Computed values

hybrid DFT (HSE06) predicts that Mn2Nb3O12V [#7] has a computed least direct gap of 2.29 eV.

hybrid DFT (HSE06) predicts that C8H4F3NO3 [#62] has a computed least direct gap of 3.79 eV and a computed band gap with spin-orbit coupling of 3.79 eV.

DFT (r2SCAN) predicts that Ca3N6Th2Zr [#12] has a computed least direct gap of 1.48 eV and a computed band gap with spin-orbit coupling of 1.04 eV.

hybrid DFT (HSE06) predicts that CsH3Zn [#14] has a computed least direct gap of 4.65 eV and a computed band gap with spin-orbit coupling of 4.65 eV.